Simulation summary

Within HSE06, the Ca_Ga-As_N associate in alpha-GaN (ground-state configuration in each charge state) (remark: its two charges lie on unlike sites or axes; a charge isn't stable at this strain; not checked against measurements) is found to have a Fermi level above EV at which the stable charge state changes between +1 and 0, with +2% biaxial strain in the (001) plane of 0.268 eV.